First-principles data

Compound; Space group; Case; Theory; Mean density of states in a window of roughly ±0.2 eV centred on EF [states/eV per atom]; Spin polarization ratio near the Fermi energy [%]; Highest spin magnetic moment among all atomic sites [μ_B]
iron cobalt germanide FeCo3Ge; Cmcm; (001) surface plane, thickness t = 7.9 Å; PBEsol; 0.835; -52.48; 2.894